Calculated properties

Q: What does r2SCAN+U give for β-NaVO₃ [Pnma]?
A: The mass density is 2.82 g/cm^3 and the decomposition energy ΔE_d (compound minus competing phases) is 60 meV/atom.
In the lab, it shows a density of 2.877 g/cm³ (β, metamunirite, synthetic, specific gravity).

Q: What does r2SCAN+U give for FeThO₃ [Pnma]?
A: The G-modulus is 60 GPa and the Young's modulus is 160 GPa.